Simulation summary

According to DFT-r2SCAN, neutral V_Ga (site 2 of 3) in orthorhombic Zr4PtGa3 in Pmm2, orthorhombic (supercell size: 32 atoms, reference: pure elements) has an E_f of 3.0 eV.
According to BLYP, a neutral Al vacancy (site 1 of 2) in Ba2Al3 in P-1 (30-atom cell, Ba-rich) (remark: doubtful: it includes the strain energy of another functional's geometry) has an E_f of 0.2 eV.
At the rVV10 level, neutral V_O in rhombohedral AgNCO in R-3, rhombohedral (supercell size: 24 atoms, reference: pure elements) (remark: doubtful: it includes the strain energy of another functional's geometry) shows an E_f of 0.3 eV.
According to r2SCAN+D3(BJ), neutral V_Ag (10-fold site) in monoclinic Ag5F3Br2 in C2/m, monoclinic (supercell size: 30 atoms, reference: pure elements) (remark: doubtful: it includes the strain energy of another functional's geometry) has an E_f of 0.8 eV.